r²SCAN predicts that BaSrPdAg in #38 has a shear modulus of 15.6 GPa, a Young's modulus of 40.3 GPa, a Poisson ratio of 0.29, a density of 5.83 g/cm³, a hydrostatic bulk modulus of 31.6 GPa and a universal anisotropy index of 0.32.

r²SCAN gives Sc4Mg3Al in #123 a shear modulus of 32.6 GPa, a Young's modulus of 82.1 GPa, a Poisson ratio of 0.26, a density of 2.62 g/cm³, a hydrostatic bulk modulus of 57.0 GPa and a universal anisotropy index of 5.5.

r²SCAN gives Zr2Ni4GaSb in #164 a shear modulus of 73.8 GPa, a Young's modulus of 192 GPa, a Poisson ratio of 0.30, a density of 8.35 g/cm³, a hydrostatic bulk modulus of 160 GPa and a universal anisotropy index of 0.08.

r²SCAN gives K3TeO3F3 in #146 a shear modulus of 17.0 GPa, a Young's modulus of 44.3 GPa, a Poisson ratio of 0.30, a density of 3.40 g/cm³, a hydrostatic bulk modulus of 35.3 GPa and a universal anisotropy index of 0.58.

r²SCAN gives VW2Mo5 in #139 a shear modulus of 129 GPa, a Young's modulus of 334 GPa, a Poisson ratio of 0.30, a density of 12.1 g/cm³, a hydrostatic bulk modulus of 277 GPa and a universal anisotropy index of 0.17.

r2SCAN+rVV10 gives ordered Ba0.5Ca0.5S in #166 a shear modulus of 32.1 GPa, a Young's modulus of 80.3 GPa, a Poisson ratio of 0.25, a density of 3.65 g/cm³, a hydrostatic bulk modulus of 53.2 GPa and a universal anisotropy index of 0.59.

r2SCAN+U gives Mn2(SO4)3 in P21/c a shear modulus of 33.9 GPa, a Young's modulus of 85.3 GPa, a Poisson ratio of 0.26, a density of 3.22 g/cm³, a hydrostatic bulk modulus of 55.0 GPa and a universal anisotropy index of 0.51. When Mn2(SO4)3 (phase not stated) is measured, the density is 3.24 g/cm³ (given as specific gravity).

r²SCAN predicts that MnCoB3 in #63 has a shear modulus of 164 GPa, a Young's modulus of 402 GPa, a Poisson ratio of 0.23, a density of 6.31 g/cm³, a hydrostatic bulk modulus of 242 GPa and a universal anisotropy index of 0.24.

r2SCAN+rVV10 predicts that C5H10ClN3 in #14 has a shear modulus of 6.0 GPa, a Young's modulus of 16.0 GPa, a Poisson ratio of 0.33, a density of 1.40 g/cm³, a hydrostatic bulk modulus of 14.3 GPa and a universal anisotropy index of 1.5.

r²SCAN predicts that LaMnPdGe2 in #119 has a shear modulus of 52.4 GPa, a Young's modulus of 134 GPa, a Poisson ratio of 0.28, a density of 7.56 g/cm³, a hydrostatic bulk modulus of 99.7 GPa and a universal anisotropy index of 0.16.

r²SCAN predicts that BaYBO4 in #11 has a shear modulus of 27.0 GPa, a Young's modulus of 73.0 GPa, a Poisson ratio of 0.35, a density of 5.56 g/cm³, a hydrostatic bulk modulus of 66.5 GPa and a universal anisotropy index of 6.5.

r²SCAN predicts that YCoRuSi2 in I-4m2 has a shear modulus of 99.9 GPa, a Young's modulus of 248 GPa, a Poisson ratio of 0.24, a density of 6.52 g/cm³, a hydrostatic bulk modulus of 158 GPa and a universal anisotropy index of 0.12.

r²SCAN gives ordered Zr2.5Ti0.5Zn2 in #123 a shear modulus of 41.4 GPa, a Young's modulus of 110 GPa, a Poisson ratio of 0.33, a density of 6.73 g/cm³, a hydrostatic bulk modulus of 108 GPa and a universal anisotropy index of 1.4.

r²SCAN gives LaRhPdP2 in P4/nmm a shear modulus of 60.5 GPa, a Young's modulus of 159 GPa, a Poisson ratio of 0.31, a density of 7.78 g/cm³, a hydrostatic bulk modulus of 143 GPa and a universal anisotropy index of 0.13.

r²SCAN gives Cu5Sb in #65 a shear modulus of 41.7 GPa, a Young's modulus of 113 GPa, a Poisson ratio of 0.36, a density of 9.11 g/cm³, a hydrostatic bulk modulus of 130 GPa and a universal anisotropy index of 0.54. When Cu5Sb (horsfordite) is measured, the density is 8.81 g/cm³.

r2SCAN+rVV10 predicts that ordered Mg0.5Hg0.5Se in #8 has a shear modulus of 19.3 GPa, a Young's modulus of 51.2 GPa, a Poisson ratio of 0.32, a density of 6.38 g/cm³, a hydrostatic bulk modulus of 43.6 GPa and a universal anisotropy index of 2.4.

r²SCAN predicts that CuGePSe in R3m has a shear modulus of 35.0 GPa, a Young's modulus of 91.4 GPa, a Poisson ratio of 0.30, a density of 5.02 g/cm³, a hydrostatic bulk modulus of 77.3 GPa and a universal anisotropy index of 0.66.

r²SCAN predicts that Ca2AgSi3 in #70 has a shear modulus of 48.7 GPa, a Young's modulus of 118 GPa, a Poisson ratio of 0.21, a density of 3.51 g/cm³, a hydrostatic bulk modulus of 62.7 GPa and a universal anisotropy index of 0.88.

r2SCAN+rVV10 predicts that SrAg5Te4 in Immm has a shear modulus of 7.9 GPa, a Young's modulus of 22.5 GPa, a Poisson ratio of 0.42, a density of 6.88 g/cm³, a hydrostatic bulk modulus of 39.9 GPa and a universal anisotropy index of 3.1.

r2SCAN+rVV10 gives C12H12Cl2CoN2 in #2 a shear modulus of 4.8 GPa, a Young's modulus of 13.0 GPa, a Poisson ratio of 0.36, a density of 1.68 g/cm³, a hydrostatic bulk modulus of 14.3 GPa and a universal anisotropy index of 2.4.

r²SCAN predicts that SmCuTeS in #61 has a shear modulus of 33.7 GPa, a Young's modulus of 87.3 GPa, a Poisson ratio of 0.30, a density of 6.82 g/cm³, a hydrostatic bulk modulus of 70.5 GPa and a universal anisotropy index of 0.32.

r²SCAN predicts that Co8Ir in I4/mmm has a shear modulus of 104 GPa, a Young's modulus of 268 GPa, a Poisson ratio of 0.29, a density of 10.8 g/cm³, a hydrostatic bulk modulus of 213 GPa and a universal anisotropy index of 1.4.

r²SCAN predicts that Sr5Ca in #65 has a shear modulus of 5.3 GPa, a Young's modulus of 13.9 GPa, a Poisson ratio of 0.31, a density of 2.44 g/cm³, a hydrostatic bulk modulus of 12.4 GPa and a universal anisotropy index of 2.3.

r2SCAN+U gives α-VO(TeO3) in #14 a shear modulus of 52.2 GPa, a Young's modulus of 128 GPa, a Poisson ratio of 0.23, a density of 5.23 g/cm³, a hydrostatic bulk modulus of 73.4 GPa and a universal anisotropy index of 0.49.